Calculated properties

[r²SCAN + T-matrix and Boltzmann transport] zinc-blende SiC, Sc(Si), q = -1, n_def = 1 × 10²⁰ cm⁻³, no scattering by free carriers (remark: this method missed its lab check on dopants that give free carriers; the defect's scattering is probably a little low; may not be converged in the phonon mesh): κL at 200 K = 389 W/m·K, κL at 400 K = 197 W/m·K, κL at 600 K = 137 W/m·K